Computed values

Q: What does r²SCAN+rVV10 give for the (1 1 0) face of AuSbTe (space group C2/c)?
A: The surface energy γ is 0.40 J/m^2.

Q: What does r²SCAN+rVV10 give for the (1 0 1) face of Hf2In (space group I4/mcm)?
A: The surface energy γ is 1.76 J/m^2.

Q: What does DFT-r2SCAN give for the (1 0 -1) face of LiSmW2O8 (space group P-1)?
A: The surface energy γ is 0.61 J/m^2.

Q: What does DFT-r2SCAN give for the (1 1 1) face of ZrSnO4 (space group P2/c)?
A: The surface energy γ is 1.31 J/m^2.

Task: estimate the DFT-r2SCAN result for the (1 3 1) face of Mg3V2O8 (space group Cmce).
Answer: surface energy γ 0.96 J/m^2

Task: estimate the DFT-r2SCAN result for the (112) surface of SnGe2Si (space group I-42d) (remark: may be polar).
Answer: surface energy γ 1.07 J/m^2

Q: What does DFT-r2SCAN give for the (0 1 0) face of Hf3AsN (space group Cmcm)?
A: The surface energy γ is 1.97 J/m^2.

Task: estimate the DFT-r2SCAN result for the (2 1 0) face of NaPt4Si4 (space group I422).
Answer: surface energy γ 1.19 J/m^2

Task: estimate the DFT-r2SCAN result for the (1 0 1) face of HfZr2N4 (space group Pnma).
Answer: surface energy γ 1.43 J/m^2

Task: estimate the DFT-r2SCAN result for the (0 1 0) face of NaErTi2O6 (space group Pmn2_1).
Answer: surface energy γ 1.05 J/m^2

Task: estimate the DFT (LDA) result for the (0 0 1) face of TiNb7 (space group I4/mmm).
Answer: surface energy γ 2.50 J/m^2

Q: What does DFT-r2SCAN give for the (0 0 1) face of Ti5Se (space group C2/m)?
A: The surface energy γ is 0.97 J/m^2.